AlIn$_{3}$As$_{4}$ (P$\bar{4}$3m, No. 215) by r²SCAN+rVV10 -> minimum Al–As interatomic distance 2.47 Å, minimum In–As interatomic distance 2.63 Å
AuRbBr$_{5}$ (C2/c, No. 15) by r²SCAN+rVV10 -> minimum Au–Br interatomic distance 2.47 Å, minimum Rb–Br interatomic distance 3.52 Å